Simulation summary

According to r²SCAN, monoclinic Pb2CdUO6 (P21/c) has a volume of 15.4 Å³/atom.
According to r²SCAN, LiLuS2 (R-3m) has a volume of 19.5 Å³/atom.